Computed values

formula; space group; method; result
C₁₂H₈CuN₈NiO₄; C2/c; r2SCAN+rVV10; nearest neighbours (Ni–N) 2.07 Å
Ca₄Co₂N₄Sr; P4/ncc; DFT (r2SCAN); "nearest neighbours (Co–N) 1.79 Å; nearest neighbours (Ca–N) 2.42 Å; nearest neighbours (Sr–N) 2.75 Å"
CeP₂Ru₂; I4/mmm; DFT (r2SCAN); "nearest neighbours (Ru–P) 2.35 Å; nearest neighbours (Ce–P) 3.14 Å"
CuIn₅Rh₆; Cmmm; DFT (r2SCAN); "nearest neighbours (Rh–In) 2.68 Å; nearest neighbours (Rh–Cu) 2.71 Å"